Computed values

Q: What does PBEsol give for AuRhS$_2$ (P2/c, No. 13) (remark: without LO-TO splitting)?
A: The highest-frequency Γ mode without LO–TO splitting is 413 cm⁻¹.

Q: What does PET-OMat-S (machine-learned potential) give for Hf$_3$PdO (Cmcm, No. 63) (remark: without LO-TO splitting)?
A: The highest-frequency Γ mode without LO–TO splitting is 405 cm⁻¹.

Task: estimate the PET-OMat-S (machine-learned potential) result for Fe$_6$Sc$_2$N (P4/mmm, No. 123) (remark: without LO-TO splitting).
Answer: highest-frequency Γ mode without LO–TO splitting 506 cm⁻¹

Q: What does LDA+U give for ULa$_2$O$_6$ (P$\bar{3}$m1, No. 164) (remark: without LO-TO splitting)?
A: The highest-frequency Γ mode without LO–TO splitting is 681 cm⁻¹.